## BIn₄NP₄ [R3m], -3.6% strain along the [0001] axis, no transverse cell relaxation
DFT-r2SCAN results
remark: doubtful: the gap is so narrow that the bands may be crossed or inverted
calculated min. direct gap: 0.072 eV